DFT results

chalcopyrite ZnGeAs2
functional: PBE0
Debye temperature: 337 K
experimental value: Debye temperature = 263 K (from elastic constants)